r2SCAN gives IrSi3Y3 in C2/m a second-order elastic constant C11 of 197 GPa, a second-order elastic constant C12 of 71.4 GPa, a second-order elastic constant C13 of 41.5 GPa, a second-order elastic constant C22 of 208 GPa, a second-order elastic constant C23 of 66.8 GPa and a second-order elastic constant C33 of 214 GPa. r2SCAN gives Sr2PrCu2GaO7 in Ima2 an electron effective mass me* along the c direction of 0.66 m_0, an electron effective mass along [010] of 0.66 m_0 and an electron effective mass along [100] of 39 m_0. r²SCAN+rVV10 predicts that C7H5FeNO5 in P21/c has an electron effective mass m* of 3.30 m_0. r2SCAN gives Mg8NiPt2 in C2/m a first-neighbor distance r(Mg–Ni) of 2.62 Å and a first-neighbor distance r(Mg–Pt) of 2.66 Å. r2SCAN predicts that FeIr3Sc4 in I4/mmm has a shear modulus μ of 73.1 GPa, a Young's modulus of elasticity of 189 GPa, a negative ratio of transverse to axial strain of 0.30, a ρ of 10.2 g/cm3, a bulk modulus of 154 GPa and an A^U of 0.04. r2SCAN predicts that AsCr2Se in P-6m2 has an average partial charge on chromium by Bader partitioning of 1.06 e, an average partial charge on arsenic by Bader partitioning of -1.07 e and an average partial charge on selenium by Bader partitioning of -1.06 e. r²SCAN+rVV10 gives AuRhTe4 in P2/m an unscreened Drude ħω_p of 2.12 eV, a minimum unscreened plasma energy over polarizations of 1.33 eV, a ħω of the lowest plasmon of 18.17 eV, a solar absorptance of an opaque sample of 45 %, a visible light transmittance of a 10 nm film of 18 % and a spectral extent of optical hyperbolicity of 0.00 eV. r2SCAN predicts that Hf3MnSe6 in R-3 has a calculated band gap with SOC of 0.00 eV. r2SCAN gives GaRh2Sc in Fm-3m an imaginary part of the interband dielectric function at 0.5 eV of 42, an imaginary part of the interband dielectric function at 0.75 eV of 46, an imaginary part of the interband dielectric function at 1 eV of 40, an imaginary part of the interband dielectric function at 1.25 eV of 32, an imaginary part of the interband dielectric function at 1.5 eV of 26 and an imaginary part of the interband dielectric function at 2 eV of 19. r²SCAN+rVV10 predicts that Sr5In2P6 in Pbam has an electron effective mass m* of 0.39 m_0. r2SCAN predicts that Ca5Ga2 in Ibam has a density of states at the Fermi energy of 0.22 per eV per atom. r2SCAN predicts that BaNbO6Sb in P-31c has a magnitude of CQ(Nb) of 18.2 MHz, a position of the highest-frequency peak in the niobium NQR spectrum of 3.04 MHz, an electric field gradient Vzz at Sb of -0.147 ×10²¹ V/m², an EFG asymmetry parameter η at the Sb site of 0.00, a magnitude of CQ(Sb) of 1.93 MHz and a position of the highest-frequency peak in the antimony NQR spectrum of 0.580 MHz. HSE06 gives AuIn3Rh4 in P4/mmm a calculated E_gap of 0.00 eV. r²SCAN+rVV10 predicts that Ag2CdSnTe4 in I-42m has a mean atoms-in-molecules (AIM) basin volume for Ag of 25.3 Å^3, a mean atoms-in-molecules (AIM) basin volume for Cd of 24.9 Å^3, a mean atoms-in-molecules (AIM) basin volume for Sn of 26.6 Å^3 and a mean atoms-in-molecules (AIM) basin volume for Te of 41.1 Å^3. r²SCAN+rVV10 gives Cl10O7Si6 in P21/m a mean atoms-in-molecules (AIM) basin volume for Si of 3.2 Å^3, a mean atoms-in-molecules (AIM) basin volume for O of 17.5 Å^3 and a mean atoms-in-molecules (AIM) basin volume for Cl of 33.0 Å^3. r2SCAN predicts that BaGa2Ge2Sr in P63/mmc has a CIELAB lightness L* of 70, a CIE 1976 a* coordinate of -1, a b* coordinate in CIELAB colour space of -2 and a chroma (C*ab) of 2.